DFT results

AlN (aluminum nitride), complex formed by a N vacancy and Si substituting for Al
functional: PBE0
binding energy (positive if they attract) (Si_Al(+1) + v_N(+1) → Si_Al–v_N(+2)): -0.93 eV
binding energy (positive if they attract) (Si_Al(+1) + v_N(0) → Si_Al–v_N(+1)): 0.17 eV
binding energy (positive if they attract) (Si_Al(+1) + v_N(-1) → Si_Al–v_N(0)): 1.24 eV
binding energy (positive if they attract) (Si_Al(+1) + v_N(-2) → Si_Al–v_N(-1)): 1.86 eV
binding energy (positive if they attract) (Si_Al(-1) + v_N(-2) → Si_Al–v_N(-3)): 2.60 eV

α-aluminum oxide, complex formed by a H interstitial and C substituting for Al
functional: PBE0
binding energy (positive if they attract) (C_Al(-1) + H_i(+1) → C_Al–H_i(0)): 4.08 eV

monoclinic ScWN3 in #11, O substituting for N, position 2e, fractional coordinates 0.21, 0.25, 0.61, with the crystal's decomposition phases as atomic reservoirs
functional: r²SCAN with HSE06 band edges
formation energy with Fermi level in mid gap: -0.05 eV

T′-type La326
functional: r2SCAN meta-GGA
nearest neighbours (Ni–O): 1.97 Å
nearest neighbours (La–O): 2.36 Å